formula, symmetry, functional, remark, result
cubic KMnF3(111) covered by trigonal Ba3MgNb2O9(0001), -, r²SCAN+rVV10, -, work of separation 1.17 J/m²; shortest distance across 1.93 Å; interface dipole -1.85 eV
cubic Au(111)/monoclinic PrNbO4(22-1) contact, -, r²SCAN+rVV10 with HSE06 band edges, this method failed a lab check: a barrier's change between two metals on one substrate; 4f levels left out, electron barrier 2.13 eV; hole barrier 3.11 eV
Li2Cu3, P-1, r2SCAN, -, work of adhesion to MgO(001) by r2SCAN 0.49 J/m²; energy of the interface with MgO(001) by r2SCAN 1.54 J/m²; wetting ratio with MgO(001) by r2SCAN 0.26
"tetragonal CdZnTe2(100) [zincblende (110)] with a rhombohedral B6As(10-11) overlayer, fit 2", -, r²SCAN+rVV10 with HSE06 band edges, -, valence offset (film less substrate) -0.705 eV; conduction offset (film less substrate) 1.16 eV